First-principles data

| compound | space group | functional | current spin polarisation (positive for majority spin) [%] | minimum plasma frequency over all directions [eV] | maximum plasma frequency over all directions [eV] | ρ × λ [10⁻¹⁶ Ω m²] | best-axis ρλ product [10⁻¹⁶ Ω m²] | resistivity × electron MFP, worst axis [10⁻¹⁶ Ω m²] |
|---|---|---|---|---|---|---|---|---|
| tetragonal IrLa₅S₄ | I4/mmm, no. 139 | r2SCAN | 0.00 | 2.35 | 3.44 | 21.6 | 18.4 | 33.0 |
| hexagonal Hf₃N₄Sr | P6₃/mmc, no. 194 | r2SCAN | 0.00 | 3.98 | 4.90 | 17.1 | 14.9 | 24.5 |